Computed values

When CdRbSbBr5Cl [P1, no. 1] is calculated with rSCAN (remark: doubtful: it includes the strain energy of another functional's geometry), the mixing enthalpy with respect to P312 RbCdSbCl6 and P312 RbCdSbBr6 is -0.608 meV per atom. We ran WC on In2Mg (010) [Cm, no. 8] (5.0-Å-thick slab) (remark: doubtful: it includes the strain energy of another functional's geometry) and found that its surface formation energy is 0.61 J m-2. We ran BLYP on Zn2SnSb2 (100) [I4cm, no. 108] (16.6-Å-thick slab) and found that its WF is 4.41 eV. We ran r2SCAN on a neutral phosphorus vacancy in Ni2UP2 [I4/mmm, no. 139] (25-atom host supercell, chemical potentials taken from the elemental phases) (remark: doubtful) and found that its defect formation enthalpy ΔHf is 2.43 eV.